Task: estimate the r2SCAN+rVV10 result for Fr3HI2 in P-3m1.
Answer: me* 0.47 m0

Task: estimate the r2SCAN+rVV10 result for C26H22Br2N2O4 in P-1.
Answer: me* 4.10 m0

Task: estimate the r2SCAN+rVV10 result for LiTlPaSe3 in P2_1/m.
Answer: me* 5.90 m0

Task: estimate the r2SCAN+rVV10 result for YbOCl (ytterbium oxide chloride) in R-3m.
Answer: me* 43.00 m0

Task: estimate the r2SCAN+rVV10 result for CsLuBeSe3 in Cmcm.
Answer: me* 0.53 m0

Q: What does r2SCAN+U give for FrFe(CO3)2 in R-3?
A: The me* is 7.40 m0.

Task: estimate the r2SCAN+rVV10 result for C24H22Cl6N6O4Zn in C2.
Answer: me* 20.00 m0

Task: estimate the r2SCAN meta-GGA result for Ag2BeSnS4 in I-4.
Answer: me* 0.23 m0

Task: estimate the r2SCAN+rVV10 result for NaH6TeO6F in R3.
Answer: me* 0.71 m0

Q: What does r2SCAN meta-GGA give for Cs2NaFeH6 in P-3m1?
A: The me* is 6.10 m0.

Task: estimate the r2SCAN meta-GGA result for La2MgZnS5 in Cmc2_1.
Answer: me* 0.73 m0

Q: What does r2SCAN+rVV10 give for PtS2 (platinum disulphide) in R-3m?
A: The me* is 0.43 m0.

Q: What does r2SCAN+rVV10 give for PaS2Br2 in C2/m?
A: The me* is 2.90 m0.

Q: What does r2SCAN meta-GGA give for Ba4TbSbO8 in Cmmm?
A: The me* is 0.57 m0.

Q: What does r2SCAN meta-GGA give for Lu2HgS4 in Fd-3m?
A: The me* is 0.14 m0.

Task: estimate the r2SCAN+rVV10 result for Rb3LaPm2Te6 in C2/m.
Answer: me* 0.53 m0

Task: estimate the r2SCAN meta-GGA result for SrOsTeO6 in P312.
Answer: me* 5.30 m0

Task: estimate the r2SCAN meta-GGA result for calcite-type strontium carbonate.
Answer: me* 0.72 m0

Task: estimate the r2SCAN meta-GGA result for Na3NpHf2N6 in C2/m.
Answer: me* 19.00 m0

Task: estimate the r2SCAN+U+rVV10 result for RbAgCoCl6 in C2.
Answer: me* 18.00 m0

Task: estimate the r2SCAN+U result for Mg6CrO8 in Fm-3m.
Answer: me* 8.60 m0

Q: What does r2SCAN+rVV10 give for Sr2ZnSbAs in Cmc21?
A: The me* is 0.63 m0.

Q: What does r2SCAN+rVV10 give for KCuAu2S2 in C2/m?
A: The me* is 0.42 m0.

Q: What does r2SCAN meta-GGA give for Li4GaRh3O8 in R-3m?
A: The me* is 1.20 m0.